Computed values

Formula, Case, Method, Remark, Result
α-cristobalite SiO₂(101) terminated by 4.9 non-geminal single silanol groups per nm², "reaction O-Mo(NtBu)2(NMe2)* + H2S → O-Mo(NtBu)2(SH)* + HNMe2 (co-reactant's ligand exchange; following O-H* + Mo(NtBu)2(NMe2)2 → O-Mo(NtBu)2(NMe2)* + HNMe2; the grafted Mo is bonded to one O of the surface), A = 1.63 nm² per surface cell", rev-vdW-DF2//r2SCAN+rVV10, r2SCAN+rVV10 missed its lab check on barriers, "Ea from an intermediate 0.51 eV; apparent barrier referenced to separated reactants -0.17 eV; Ea,rev (from an intermediate) 0.57 eV; overall reaction barrier, maximum energy rise from any state to a subsequent state, including product desorption 0.82 eV"
a-In-Zn-O (cation ratio In:Zn = 2:1), "O atom (bonded to 2 In and 1 Zn; 3.70 Å from the defect) at an O vacancy holding one H (charge -1; as H on metal; the missing O was bonded to 3 In; nearest metals In at 2.0 Å, In at 2.0 Å, In at 2.2 Å, In at 3.3 Å and In at 3.8 Å)", HSE06 on r2SCAN geometries, "such values missed their lab check; a learned potential made the glass; the structure isn't a minimum in HSE06; it may ionize in a larger cell; metals trap two of the electrons, and in HSE06 such forms are almost never as stable as charge +1; includes a lasting rearrangement of the glass", oxygen-17 quadrupolar coupling C_Q 5.20 MHz
"H-covered Si(001)-2×1, with one P atom just under the site", "reaction H* + H* → H2(g) (recombinative desorption) at the two atoms of one dimer (Si-H and Si-H), 2.36 nm² cell", transition-state theory on rev-vdW-DF2//r2SCAN+rVV10, r2SCAN+rVV10 missed its lab check on barriers, "log k (base 10, s⁻¹), 400 °C -0.9; log k (base 10, s⁻¹), 600 °C 2.5; log k (base 10, s⁻¹), 800 °C 4.7; log k (base 10, s⁻¹), 1000 °C 6.2"
reaction GaHI₂(g) + e⁻ → GaHI⁻(g) + I(g), -, r2SCAN-D4//ωB97X-D3(BJ), not checked against measurements, minimum energy thermochemically required for the reaction at 0 K 0.94 eV
a-Al₂O₃ slab with 7.2 surface OH per nm², "reaction RuCp2 → Ru(C5H5)* + C5H5* (RuCp2 = bis(cyclopentadienyl)ruthenium), A = 1.11 nm² per cell", HSE06-D3(BJ)//r2SCAN+rVV10, r2SCAN+rVV10 missed its lab check on barriers; a higher saddle may lie on the way; one patch of a glass that a learned potential made; the saddle covers only part of the step; the saddle may be that of another motion; the slab has a lower form, reaction barrier from the adsorbed state 3.50 eV; transition-state energy referenced to the reactants at infinite separation 2.51 eV
zinc-blende AsGa, "vacancy–H complex (Vac_As–Hᵢ), charge -1, spin 1/2, about C1 symmetry, nucleus: Ga with 3 As at 2.48 to 2.50 Å and 1 H at 2.56 Å, with the most spin", PBEsol on HSE06 geometries, this charge is never the stable one; the isotropic part lacks core polarization, ⁶⁹Ga isotropic hyperfine coupling 1766 MHz; axial hyperfine coupling constant b of ⁶⁹Ga (with A∥ = a + 2b) 52.4 MHz
aqueous-phase scission of the gallium–nitrogen bond in Ga(OH)₂(H₂O)-NHGa(OH)₂(H₂O) (a molecular model for GaN) by the OH⁻ ion, "1 M etchant, +3 explicit H2O, hydrolytic cleavage", r2SCAN-D4/SMD//B3LYP-D4, "this method missed its lab check; the change with temperature is unreliable; the metal has fewer neighbors than in many solids, so may react far more easily than its film; the metal may hold too few waters; ωB97M-V's barriers on metals are below measured ones; forms with a further bridge, which can be much lower, were left out", lg(k/s⁻¹) per bond from Eyring theory at 80 °C and c(etchant) = 1 mol/L 3.9
oxygen vacancy (V_O) in amorphous gallium zinc oxide with Ga:Zn = 1:5, "150-atom supercell, sample 4", DFT-r2SCAN, a learned potential made the glass; not checked against measurements, "activation energy for long-range migration out of the deepest trap site, charge +2 1.31 eV"